Computed values

Task: estimate the r2SCAN+SOC result for a (001)-oriented Zr<sub>4</sub>CuSe<sub>4</sub>S<sub>4</sub> surface (space group F-43m) (10.4 Å slab).
Answer: theoretical band gap 0.0 eV

Task: estimate the PET-OMat-S (machine-learned potential) result for Mo substituting for Ta in TaAu5 (space group Amm2) (1 in 6).
Answer: substitution energy 0.8 eV

Task: estimate the r2SCAN+D3(BJ) result for an ultrathin sheet of ZrMoS<sub>2</sub>Te<sub>2</sub> (space group Cm) (2-layer).
Answer: mean distance to the nearest neighbour 2.563 Å, height between the outermost atoms 9.972 Å and mean spacing of the layers 6.535 Å

Task: estimate the r²SCAN result for Pt4B (space group R-3m).
Answer: volume 14 Å³/atom

Q: What does r²SCAN give for the Mn<sub>In</sub> defect (site 2 of 2) in super-Cmcm indium antimonide (substituted fraction x = 1/12)?
A: The spin polarisation near the Fermi level is 1.04 %, the net spin moment of the cell is 4.705 μB and the largest spin moment on one atom is 4.549 μB.

Task: estimate the r²SCAN result for the V<sub>Al</sub><sup>×</sup> defect in GaAlS<sub>2</sub>Se (space group Cm) (30-atom supercell, referenced to the pure elements).
Answer: formation energy 5.6 eV

Q: What does LDA give for pyrochlore indium disilicate (remark: doubtful: it includes the strain energy of another functional's geometry)?
A: The formation energy is -2.5 eV/atom.

Q: What does HSE give for the (110) surface of IrRhZnAl (space group F-43m) (6.3 Å film) (remark: doubtful)?
A: The density of states within about 0.2 eV of the Fermi level is 0.359 states/eV per atom.

Q: What does r2SCAN+D3(BJ)-ATM give for a (110)-oriented Y<sub>3</sub>Sc<sub>7</sub> surface (space group C2/m) (9.0 Å slab)?
A: The density of states within about 0.2 eV of the Fermi level is 2.027 states/eV per atom.

Q: What does LDA give for Ni<sub>4</sub>Zn (space group I4/m) (remark: doubtful: it includes the strain energy of another functional's geometry)?
A: The formation energy is -0.1 eV/atom.

Q: What does LDA give for a neutral O interstitial in SrMgRh4 (space group F-43m) (24-atom cell)?
A: The density of states within about 0.4 eV of the Fermi level is 1.110 states/eV per atom.

Task: estimate the GGA-PBEsol result for Hf<sub>2</sub>ZnN (space group Cmcm).
Answer: density of states within about 0.4 eV of the Fermi level 0.423 states/eV per atom

Q: What does GGA-PBEsol give for LiAg<sub>2</sub>BiCl<sub>6</sub> (space group R3)?
A: The theoretical widest gap near the Fermi level is 2.756 eV and the theoretical gap between filled and empty levels is 2.756 eV.

Q: What does r2SCAN+D3(BJ) give for an ultrathin sheet of Pb<sub>2</sub>CdI<sub>6</sub> (space group P-31m) (2-layer)?
A: The ionization energy is 6.5 eV.

Q: What does r2SCAN+rVV10 give for the Bi<sub>Ti</sub> defect in a sheet of HfTi<sub>2</sub>Te<sub>6</sub> (substituted fraction x = 1/8)?
A: The work function is 5.1 eV.

Task: estimate the GGA-PBEsol result for the H<sub>O</sub> defect (1-fold site) in shcherbinaite (vanadium(V) oxide) (substituted fraction x = 1/20) (remark: doubtful: the moment doesn't fit the electron count, so bands are partly filled on this k-mesh).
Answer: net spin moment of the cell 0.879 μB and largest spin moment on one atom 0.169 μB

Task: estimate the r2SCAN+SOC result for the V<sub>Ta</sub><sup>×</sup> defect (site 1 of 2) in ZrTa<sub>3</sub>C<sub>4</sub> (space group Pmmm) (32-atom supercell, referenced to the pure elements) (remark: doubtful).
Answer: formation energy 4.5 eV

Q: What does HSE give for a neutral S-on-Se antisite in Pb4S3Se (space group Fmm2) (32-atom cell, from the pure elements) (remark: doubtful: it includes the strain energy of another functional's geometry)?
A: The formation energy is 0.0 eV.

Q: What does optPBE-vdW give for V<sub>2</sub>TaMoS<sub>8</sub> (space group Imm2) (remark: doubtful: it includes the strain energy of another functional's geometry)?
A: The formation energy is -1.0 eV/atom.

Task: estimate the GGA-PBEsol result for the V<sub>O</sub><sup>×</sup> defect (site 1 of 3) in RuIr<sub>3</sub>O<sub>8</sub> (space group Immm) (24-atom supercell, referenced to the pure elements).
Answer: formation energy 3.7 eV

Task: estimate the GGA-PBEsol result for the V<sub>Pt</sub><sup>×</sup> defect in TiCoPtAl (space group I-4m2) (32-atom supercell).
Answer: density of states within about 0.4 eV of the Fermi level 0.490 states/eV per atom

Task: estimate the LDA result for an ultrathin sheet of ZIS (ZnIn<sub>2</sub>S<sub>4</sub>) (space group P6<sub>3</sub>mc) (1-layer-thick film) (remark: doubtful).
Answer: work function 6.7 eV

Q: What does r²SCAN give for a neutral Sb-on-Pd antisite (site 1 of 5) in Pd12Au3Sb (space group P4/mmm) (32-atom cell, from the pure elements) (remark: doubtful)?
A: The formation energy is -1.3 eV.

Task: estimate the GGA-PBEsol result for a (010)-oriented GaAlAsSb surface (space group Pmc2<sub>1</sub>) (14.4 Å slab).
Answer: electron affinity 4.3 eV